{"compound": "FrCs3Br4", "space_group": "Cmmm", "system": "-2.25% biaxial strain in the (010) plane", "method": "DFT (r2SCAN)", "longest Fr bond length in the first coordination shell [Å]": 3.729, "out-of-plane strain ε⊥ for the (010) orientation [%]": 0.558}
{"compound": "Fr3CsPt2H4", "space_group": "Amm2", "system": "+3% biaxial strain in the (100) plane", "method": "hybrid DFT (HSE06)", "longest Fr bond length in the first coordination shell [Å]": 3.784}